{"compound": "gas-phase reaction Si(CH3)3(N(CH3)2) + HOSiH2OSiH2OH → Si(CH3)3(OSiH2OSiH2OH) + HN(CH3)2", "system": "second reactant: a molecular model of a pair of neighbouring silanols; surface modeled: silica", "method": "CCSD(T)//ωB97X-D3(BJ)", "remark": "not checked against measurements", "reaction enthalpy at 298 K [kJ/mol]": -70.2}
{"compound": "am-InGaZnO4", "system": "O atom (bonded to 2 In and 2 Ga; 3.44 Å from the defect) at interstitial H (charge -1; as a hydroxyl; nearest metals Zn at 2.2 Å, Zn at 2.3 Å, Ga at 2.4 Å, In at 2.7 Å and In at 3.0 Å)", "method": "HSE06 on r2SCAN geometries", "remark": "such values missed their lab check; a learned potential made the glass; it may ionize in a larger cell; metals trap two of the electrons, and in HSE06 such forms are almost never as stable as charge +1; includes a lasting rearrangement of the glass", "quadrupole coupling C_Q of ¹⁷O [MHz]": -2.03}
{"compound": "4H-SiC", "space_group": "P63mc", "system": "Au on Si's site, on the 2b site with 4 C neighbours at a mean 1.89 Å", "method": "r²SCAN", "Bader charge of the Au atom (defect charge +2) [e]": 0.38, "Bader charge of the Au atom (defect charge +1) [e]": 0.32, "Bader charge of the Au atom (defect charge 0) [e]": 0.25, "Bader charge of the Au atom (defect charge -1) [e]": 0.18, "Bader charge of the Au atom (defect charge -2) [e]": 0.08, "Bader charge of the Au atom (defect charge -3) [e]": -0.04}
{"compound": "V_O defect in amorphous In-Ga-Zn oxide, In/Ga/Zn = 1/2/1", "system": "171-atom cell, configuration 7", "method": "HSE06 (relaxed in HSE06) + transition-state theory with r2SCAN prefactors", "remark": "a learned potential made the glass; not checked against measurements", "activation energy of the defect's diffusivity (charge +2, 100 to 400 °C) [eV]": 1.78, "log10 of the diffusivity's Arrhenius prefactor in cm²/s (charge +2, 100 to 400 °C)": -1.8}